| compound | space group | theory | ρ_calc [g cm⁻³] | energy relative to the most stable decomposition products [meV atom⁻¹] | cohesive energy [eV atom⁻¹] | N(EF) [per eV per atom] |
|---|---|---|---|---|---|---|
| hexagonal SnMn3 | P63/mmc | PBE | 8.20 | 133 | 3.59 | 0.27 |